First-principles data

V_In near the HfO2/In-terminated InAs(001) interface, 0.2 Å deep in InAs from its bottom cation-terminated (001) interface with HfO2 (interface 2), site with 2 As and 3 O nearest neighbors by HISS (remark: one site in one model; one charge is only metastable; includes a wider rearrangement of the stack; the carrier is trapped on other atoms nearby; the defect moves or rebonds away from this site; not converged with the cell's size; the same calculation in HSE06 missed its lab check) => thermodynamic charge transition level ε(+1/0) referenced to the InAs valence band maximum 1.54 eV, thermodynamic charge transition level ε(0/-1) referenced to the InAs valence band maximum -0.06 eV